Crystal & Symmetry & Case & Method & Remark & Result \\
\hline
WC & P-6m2, No. 187 & O diffusing interstitially, slowest diffusion direction, parallel to the (001) plane & r2SCAN+rVV10 + harmonic transition-state theory on rescaled r2SCAN geometries and vibrations & not checked against measurements; a lower path may have been missed; most of the impurity would be trapped at vacancies, so a measured diffusivity would be lower & log₁₀ D (D in m²/s) at 100 °C -44.6; log₁₀ D (D in m²/s) at 400 °C -27.2; log₁₀ D (D in m²/s) at 800 °C -19.2; Arrhenius activation energy Ea of diffusion at 400 °C 2.89 eV; log10 D0 (D0 in m²/s, T = 400 °C) -5.6 \\
additional O atom in a-Ta2N & - & averaged over cells, tunneling neglected & RPBE + harmonic transition-state theory on rescaled r2SCAN geometries and vibrations & not checked against measurements; the glass itself settled at a site, which makes this unsure; a most stable site has a host atom moved to another place, and a lower one may have been missed; for H in metallic glasses such barriers are mostly above the measured ones; a learned potential made the glass; may be off by several orders of magnitude & log10 diffusivity (m²/s, 25 °C) -38.6; log10 diffusivity (m²/s, 100 °C) -32.2; log10 diffusivity (m²/s, 400 °C) -20.9 \\
additional B atom in a-Ta2N & - & averaged over cells, tunneling neglected & r2SCAN + harmonic transition-state theory & not checked against measurements; an unconverged hop may be higher; for H in metallic glasses such barriers are mostly above the measured ones; a learned potential made the glass; may be off by several orders of magnitude & log10 diffusivity (m²/s, 25 °C) -60.4; log10 diffusivity (m²/s, 100 °C) -49.6; log10 diffusivity (m²/s, 400 °C) -30.4 \\
V & Im-3m & N migration by the interstitial mechanism & r2SCAN+rVV10 + harmonic transition-state theory on rescaled r2SCAN geometries and vibrations & the same calculation in r2SCAN missed its lab check on diffusivities; run without spin, though r2SCAN would give the crystal moments & log₁₀ D (D in m²/s) at 100 °C -26.9; log₁₀ D (D in m²/s) at 400 °C -17.9; log₁₀ D (D in m²/s) at 800 °C -13.7; Arrhenius activation energy Ea of diffusion at 400 °C 1.50 eV; log10 D0 (D0 in m²/s, T = 400 °C) -6.6 \\
AlTi & P4/mmm, No. 123 & H diffusing interstitially, quantum tunneling not included, direction of highest diffusivity, lying in the (001) plane & r2SCAN + harmonic transition-state theory & not checked against measurements; run without spin, though r2SCAN would give the crystal moments & log₁₀ D (D in m²/s) at 100 °C -13.9; log₁₀ D (D in m²/s) at 400 °C -10.4; log₁₀ D (D in m²/s) at 800 °C -8.8; Arrhenius activation energy Ea of diffusion at 400 °C 0.57 eV; log10 D0 (D0 in m²/s, T = 400 °C) -6.1 \\
additional F atom in a-Ta36Si14N50 & - & averaged over cells, tunneling neglected & r2SCAN + harmonic transition-state theory & not checked against measurements; a cell of the glass isn't fully settled; for H in metallic glasses such barriers are mostly above the measured ones; a learned potential made the glass; may be off by several orders of magnitude & log10 diffusivity (m²/s, 25 °C) -52.7; log10 diffusivity (m²/s, 100 °C) -43.4; log10 diffusivity (m²/s, 400 °C) -27.0 \\
an extra N atom in amorphous Ti42Si8N50 & - & mean over cells, no tunneling & PBEsol + harmonic transition-state theory on rescaled r2SCAN geometries and vibrations & not checked against measurements; the glass itself settled at a site, which makes this unsure; a most stable site has a host atom moved to another place, and a lower one may have been missed; exchange with the host's own atoms wasn't searched, and may be easier; for H in metallic glasses such barriers are mostly above the measured ones; a learned potential made the glass; may be off by several orders of magnitude & log10 diffusivity (m²/s, 25 °C) -58.9; log10 diffusivity (m²/s, 100 °C) -48.4; log10 diffusivity (m²/s, 400 °C) -29.7 \\
Ni & Fm-3m, No. 225 & H diffusing interstitially, FM order, excluding tunneling contributions & r2SCAN + harmonic transition-state theory on rescaled RPBE geometries and vibrations & the same calculation in RPBE missed its lab check on activation energies; this functional tends to overestimate metals' moments & log₁₀ D (D in m²/s) at 100 °C -12.4; log₁₀ D (D in m²/s) at 400 °C -9.7; log₁₀ D (D in m²/s) at 800 °C -8.4; Arrhenius activation energy Ea of diffusion at 400 °C 0.45 eV; log10 D0 (D0 in m²/s, T = 400 °C) -6.3 \\